Computed values

Calculations on HgCdTe$_{2}$(100) [zincblende (110)]/Ba$_{2}$HfS$_{4}$(001) with r²SCAN+rVV10 yield a work of separation of 0.293 J/m², a shortest distance across of 2.60 Å and an interface dipole of 1.21 eV.